First-principles data

NbSeSBr2 (Cm, no. 8); DFT-PBE (remark: doubtful: it includes the strain energy of another functional's geometry); E_mix (ref. NbSe2Br2 and NbS2Br2, both C2/m): 7.861 meV/atom